DFT results

Calculations on diffusion of interstitial oxygen in tungsten carbide in P$\bar{6}$m2 (at the top of the highest barrier on the 3D diffusion pathway, 1 C and 1 W neighboring O) with r²SCAN (remark: rough, from a coarse k-mesh) yield a trace of the relaxation volume tensor of 9.4 Å^3.

With r²SCAN, we obtain for a Fe$_{Al}$ center in scandium trialuminide in Pm$\bar{3}$m a defect relaxation volume (216-site supercell) of -3.2 Å^3, a d$_{min}$(defect–Al) of 2.80 Å, a Bader net charge of the iron atom forming the defect of -0.71 e and an on-site magnetic moment of the Fe point defect, component along the net moment of the supercell of 2.50 μ_B.

With HSE06, we obtain for a Fe$_{i}$ center in α-quartz silica (in the energetically most favorable arrangement on its migration route) (remark: not checked against measurements) a trace of the relaxation volume tensor for q = +2, E$_F$ at the VBM of 2.6 Å^3 and a ΔV$_{rel}$ (q = +2, E$_F$ = E$_C$) of 36.2 Å^3.

With r2SCAN (VASP), we obtain for Zr substituting for Si at the I3-type (T2) stacking fault on the (0001) plane of silicon in P6$_3$/mmc (in the q = 0 charge state) a relaxation volume Ω$_{rel}$ in the bulk-like region distant from the fault of 5.4 Å^3.

With GGA-PBEsol, we obtain for a Zn$_{i}$ center in rock-salt magnesium oxide (in the energetically most favorable arrangement on its migration route) (remark: not checked against measurements) a trace of the relaxation volume tensor for q = +2, E$_F$ at the VBM of 24.8 Å^3 and a ΔV$_{rel}$ (q = +2, E$_F$ = E$_C$) of 44.3 Å^3.

Calculations on a Zn$_{Al}$ center in B2 nickel monoaluminide in Pm$\bar{3}$m with r²SCAN (remark: not checked against measurements) yield a trace of the relaxation volume tensor of -0.3 Å^3, a slope of the defect formation energy versus biaxial strain in the (001) plane (tensile positive) of 3 meV/% and a strain derivative of the defect formation energy under uniaxial tension along [100] of 1 meV/%.

With r²SCAN, we obtain for a Ca$_{i}$ center in monoclinic gallium(III) oxide (in the energetically most favorable arrangement on its migration route) (remark: a rival form or path lies close; not checked against measurements) a trace of the relaxation volume tensor for q = +2, E$_F$ at the VBM of 18.5 Å^3 and a ΔV$_{rel}$ (q = +2, E$_F$ = E$_C$) of 32.9 Å^3.

Calculations on a B$_{i}$ center in monoclinic hafnia in P2$_1$/c (lowest-energy configuration for each charge state) with DD-r2SCAN (remark: not checked against measurements) yield a trace of the relaxation volume tensor for q = +1, E$_F$ at the VBM of 4.5 Å^3, a ΔV$_{rel}$ (q = +1, E$_F$ = E$_C$) of 5.7 Å^3, a ∂E^f/∂ε$_{biax}$, (001) plane, tensile ε > 0, q = +1, E$_F$ = VBM of -141 meV/% and a formation energy change per unit tensile strain under [100] uniaxial stress, q = +1, E$_F$ at the valence band maximum of -51 meV/%.

Calculations on a Se$_{Si}$ center in zinc-blende Si$_{0.5}$Ge$_{0.5}$ in F$\bar{4}$3m (ordered alloy, ground-state structure in each charge state) with DD-r2SCAN (remark: not checked against measurements) yield a trace of the relaxation volume tensor for q = +1, E$_F$ at the VBM of 9.5 Å^3, a ΔV$_{rel}$ (q = +1, E$_F$ = E$_C$) of 6.9 Å^3, a ∂E^f/∂ε$_{biax}$, (001) plane, tensile ε > 0, q = +1, E$_F$ = VBM of -67 meV/% and a formation energy change per unit tensile strain under [110] uniaxial stress, q = +1, E$_F$ at the valence band maximum of -32 meV/%.

With DD-r2SCAN, we obtain for a C$_{O}$ center in tetragonal rutile tin dioxide (lowest-energy configuration for each charge state) (remark: not checked against measurements) a trace of the relaxation volume tensor for q = +2, E$_F$ at the VBM of 5.5 Å^3, a ΔV$_{rel}$ (q = +2, E$_F$ = E$_C$) of 22.7 Å^3, a ∂E^f/∂ε$_{biax}$, (001) plane, tensile ε > 0, q = +2, E$_F$ = VBM of 24 meV/%, a strain derivative of the defect formation energy for uniaxial stress along [100] (tensile strain positive), charge state +2, E$_F$ at the VBM, minimum over defect orientations of -32 meV/% and an upper limit over orientations of the formation energy vs. tensile strain slope, uniaxial stress along [100], charge +2, Fermi energy at the valence band edge of 41 meV/%.

With r²SCAN, we obtain for a F$_{C}$ center in 4H-silicon carbide in P6$_3$mc (lowest-energy configuration for each charge state) (remark: not checked against measurements) a trace of the relaxation volume tensor for q = +3, E$_F$ at the VBM of 5.1 Å^3, a ΔV$_{rel}$ (q = +3, E$_F$ = E$_C$) of 6.2 Å^3, a ∂E^f/∂ε$_{biax}$, (001) plane, tensile ε > 0, q = +3, E$_F$ = VBM of -236 meV/%, a strain derivative of the defect formation energy for uniaxial stress along [100] (tensile strain positive), charge state +3, E$_F$ at the VBM, minimum over defect orientations of -107 meV/% and an upper limit over orientations of the formation energy vs. tensile strain slope, uniaxial stress along [100], charge +3, Fermi energy at the valence band edge of -88 meV/%.

Calculations on the (V$_{Ni}$ + Ge$_{Ni}$) complex in MnP-type nickel monosilicide (in the energetically most favorable arrangement on its migration route) with RPBE (remark: a rival form or path lies close; not checked against measurements) yield a trace of the relaxation volume tensor of 3.3 Å^3.

Calculations on interstitial H next to interstitial O in α-Al2O3 in R-3c (in its lowest form at each charge) with DD-r2SCAN (remark: not checked against measurements) yield a trace of the relaxation volume tensor for q = -1, E$_F$ at the VBM of 12.3 Å^3, a ΔV$_{rel}$ (q = -1, E$_F$ = E$_C$) of 4.3 Å^3, a ∂E^f/∂ε$_{biax}$, (001) plane, tensile ε > 0, q = -1, E$_F$ = VBM of -361 meV/%, a strain derivative of the defect formation energy for uniaxial stress along [100] (tensile strain positive), charge state -1, E$_F$ at the VBM, minimum over defect orientations of -223 meV/% and an upper limit over orientations of the formation energy vs. tensile strain slope, uniaxial stress along [100], charge -1, Fermi energy at the valence band edge of -79 meV/%.

With r²SCAN, we obtain for a H$_{i}$ center in tantalum in Im$\bar{3}$m a defect relaxation volume (216-site supercell) of 2.9 Å^3, a d$_{min}$(defect–Ta) of 1.91 Å and a Bader net charge of the hydrogen atom forming the defect of -0.73 e.

Calculations on the (V$_{In}$ + Ga$_{Zn}$) complex in IGZO in P2/m (ordered cation sublattice, most stable configuration taken separately for each charge state) with r²SCAN (remark: not checked against measurements) yield a trace of the relaxation volume tensor for q = -2, E$_F$ at the VBM of -2.4 Å^3, a ΔV$_{rel}$ (q = -2, E$_F$ = E$_C$) of -8.7 Å^3, a ∂E^f/∂ε$_{biax}$, (001) plane, tensile ε > 0, q = -2, E$_F$ = VBM of 20 meV/% and a formation energy change per unit tensile strain under [100] uniaxial stress, q = -2, E$_F$ at the valence band maximum of 25 meV/%.

With r²SCAN, we obtain for a C$_{O}$ center in B4 zinc oxide (lowest-energy configuration for each charge state) (remark: not checked against measurements) a relaxation volume in charge state 0 of 2.3 Å^3, a strain derivative of the formation energy in charge state 0 under tensile biaxial strain in the (001) plane of -16 meV/%, a dE_f/dε for uniaxial stress ∥ [100] (ε > 0 in tension, q = 0, min. over orientations) of -16 meV/% and a highest slope of formation energy vs. tensile strain among defect orientations, uniaxial stress along [100], charge 0 of 19 meV/%.

With GGA-PBEsol, we obtain for a Ta$_{i}$ center in 2H-aluminum nitride (in the energetically most favorable arrangement on its migration route) (remark: not checked against measurements) a trace of the relaxation volume tensor for q = +2, E$_F$ at the VBM of 20.4 Å^3 and a ΔV$_{rel}$ (q = +2, E$_F$ = E$_C$) of 33.6 Å^3.

With r²SCAN, we obtain for I at a vacancy trap site in rhodium metal in Fm$\bar{3}$m (I adjacent to 12 Rh) (remark: rough, from a coarse k-mesh) a trace of the relaxation volume tensor of 7.8 Å^3.

Calculations on substitutional Mo (Mo_Co) in the off-centre configuration in cobalt disilicide in Fm$\bar{3}$m with r²SCAN yield a defect relaxation volume (192-site supercell) of 9.8 Å^3, a d$_{min}$(defect–Si) of 2.39 Å, a distance of the Mo defect atom from the centre of its site of 0.73 Å and a Bader net charge of the molybdenum atom forming the defect of -0.06 e.

With r²SCAN, we obtain for B on C's site next to Si on C's site in C in Fd-3m (in its lowest form at each charge) a relaxation volume in charge state 0 of 10.5 Å^3, a strain derivative of the formation energy in charge state 0 under tensile biaxial strain in the (001) plane of -527 meV/%, a dE_f/dε for uniaxial stress ∥ [110] (ε > 0 in tension, q = 0, min. over orientations) of -295 meV/% and a highest slope of formation energy vs. tensile strain among defect orientations, uniaxial stress along [110], charge 0 of -225 meV/%.

With r²SCAN, we obtain for diffusion of interstitial hydrogen in tantalum diboride in P6/mmm (highest saddle point along the three-dimensional migration path, H with 2 B in its first coordination shell) (remark: the real crystal is probably full of vacancies, unlike this ideal one; rough, from a coarse k-mesh) a trace of the relaxation volume tensor of 4.8 Å^3.

With DD-r2SCAN, we obtain for Ge on Hf's site in HfZrO4 in Pc (an ordered alloy, in its lowest form at each charge) (remark: not checked against measurements) a trace of the relaxation volume tensor for q = -2, E$_F$ at the VBM of 9.8 Å^3, a ΔV$_{rel}$ (q = -2, E$_F$ = E$_C$) of 5.4 Å^3, a ∂E^f/∂ε$_{biax}$, (001) plane, tensile ε > 0, q = -2, E$_F$ = VBM of -207 meV/% and a formation energy change per unit tensile strain under [100] uniaxial stress, q = -2, E$_F$ at the valence band maximum of -19 meV/%.

With RPBE, we obtain for a Sb$_{Si}$ center in FeSi-type cobalt monosilicide (remark: a doubtful electronic state; not checked against measurements) a trace of the relaxation volume tensor of 10.4 Å^3, a slope of the defect formation energy versus biaxial strain in the (001) plane (tensile positive) of -163 meV/% and a strain derivative of the defect formation energy under uniaxial tension along [100] of -58 meV/%.

Calculations on a Zn$_{i}$ center in c-boron nitride (in the energetically most favorable arrangement on its migration route) with HSE06 (remark: a rival form or path lies close; not checked against measurements) yield a trace of the relaxation volume tensor for q = +2, E$_F$ at the VBM of 15.6 Å^3 and a ΔV$_{rel}$ (q = +2, E$_F$ = E$_C$) of 16.7 Å^3.